crystal; symmetry; case; theory; result
aluminum nitride; -; Ag substitutional on Al; HSE; "distance from the Ag atom to its nearest neighbour, N (charge -2) 2.22 Å; displacement of the Ag atom from the lattice site (charge -2) 0.11 Å"
InAl7N8; No. 8; Ag at an interstitial site, ordered phase of the alloy; r²SCAN; distance from the Ag atom to its nearest neighbour, N (charge +1) 2.04 Å